Simulation summary

WC predicts that the (010) surface of Al3 Hf1 Ni1 Rh2 Zr2 (space group Amm2) (slab thickness = 6.1 Å) (remark: doubtful) has a DOS within ~0.2 eV of E_F of 0.984 states/eV per atom.
r2SCAN predicts that a (001)-oriented slab of Au1 Te4 Y5 (thickness t ≈ 9 Å (ordered-cell indices), In substitution at the outermost Y sites) has a DOS within ~0.2 eV of E_F of 0.372 states/eV per atom.
TM gives the (10-10) surface of Ag1 Au5 (space group P-62m) (slab thickness = 17.2 Å) a DOS within ~0.2 eV of E_F of 0.299 states/eV per atom.
LDA gives the (110) surface of OsAl (space group Pm-3m) (6.4 Å film) a DOS within ~0.2 eV of E_F of 0.978 states/eV per atom.
WC gives the (110) surface of Al1 Ir2 Zn1 (space group Fm-3m) (slab thickness = 8.5 Å) a DOS within ~0.2 eV of E_F of 0.566 states/eV per atom.
vdW-DF3-opt1 gives a (010)-oriented slab of C3 Si2 W1 (thickness t ≈ 14 Å (ordered-cell indices), Sn substitution at the outermost C sites) a DOS within ~0.2 eV of E_F of 0.356 states/eV per atom.
r2SCAN gives the (11-20) surface of LaY4Se5 (space group R-3m) (8.1 Å film) a DOS within ~0.2 eV of E_F of 0.593 states/eV per atom.
LDA predicts that the (100) surface of Ta1 Ti1 W4 (space group Cmmm) (slab thickness = 8.9 Å) (remark: doubtful) has a DOS within ~0.2 eV of E_F of 0.833 states/eV per atom.
PBEsol predicts that the (100) surface of IrAu2Zn5 (space group I4/mmm) (10.0 Å film) has a DOS within ~0.2 eV of E_F of 0.271 states/eV per atom.
PBEsol gives the (001) surface of Ni3Bi2Te2 (space group C2/m) (11.5 Å film) a DOS within ~0.2 eV of E_F of 0.621 states/eV per atom.
SG4 predicts that the (001) surface of Au3 Bi2 In2 (space group C2/m) (slab thickness = 5.7 Å) has a DOS within ~0.2 eV of E_F of 0.350 states/eV per atom.
SOGGA predicts that the (101) surface of Ga1 Ge2 V5 (space group I4/mcm) (slab thickness = 10.6 Å) has a DOS within ~0.2 eV of E_F of 0.878 states/eV per atom.
r2SCAN predicts that the (100) surface of Pt2 Sn1 (space group I4/mmm) (slab thickness = 3.9 Å) has a DOS within ~0.2 eV of E_F of 0.416 states/eV per atom.
r2SCAN+rVV10 gives InVCGe (space group R3m) a DOS within ~0.2 eV of E_F of 0.281 states/eV per atom and a mean magnitude of the group velocity on the Fermi surface of 3.949 10⁵ m/s.
PBEsol gives the (001) surface of B1 Bi2 Sc4 (space group I4/mmm) (slab thickness = 22.4 Å) a DOS within ~0.2 eV of E_F of 0.732 states/eV per atom.
HSE06 gives the (101) surface of V8Au (space group I4/mmm) (8.7 Å film) a DOS within ~0.2 eV of E_F of 0.861 states/eV per atom.